Computed values

r2SCAN ΔSCF predicts that an O–W defect pair (O_i–W_In) in IGZO (InGaZnO4) [P2/m, no. 10] (Ga and Zn ordered in rows, charge +3, on the In site with 6 O at 2.17 to 2.23 Å and the O site with 1 Ga at 1.94 Å and 3 In at 2.21 to 2.23 Å, atom: In with 7 O at 2.13 to 2.63 Å, 3.4 Å from the defect) (remark: such values missed their lab check, which had only other elements) has an In 3d binding energy shift with respect to the corresponding site in the pristine bulk of 1.12 eV, an In 3d XPS chemical shift vs. the mean of all indium sites in the defect-free crystal of 1.09 eV, an initial-state In 3d binding-energy shift with respect to the corresponding site in the pristine crystal of 1.17 eV and a screening contribution to the In 3d binding-energy shift with respect to the corresponding site in the pristine crystal of -0.05 eV.